With hybrid DFT (HSE06), we obtain for SiGe in P3m1 a calculated smallest direct gap of 1.478 eV.

Calculations on ordered Al0.75Ga0.25P in P-43m, no. 215 (ε_biax = -0.8% in the (111) plane) with DFT (PBEsol) yield a calculated smallest direct gap of 1.450 eV.